## As2Sc6SeTe3 (space group C2/m), neutral Sc vacancy defect (Vac_Sc) (next to 1 As, 2 Se and 3 Te), 36-atom supercell, referenced to the pure elements
r2SCAN+SOC results
remark: doubtful: it includes the strain energy of another functional's geometry
defect formation energy: 1.03 eV

## Al2Cu2Ni, film, in (0001) orientation,, ca. 10 Å thick, in the ordered crystal's own setting
DFT (r2SCAN) results
electron work function: 4.22 eV

## AsSSc(100) (space group P4/nmm), thickness t = 5.5 Å
DFT-PBEsol results
surface energy: 1.28 J/m²

## AsPt(10-10) (space group P6_3/mmc), thickness t = 10.1 Å
DFT-PBEsol results
electron work function: 4.85 eV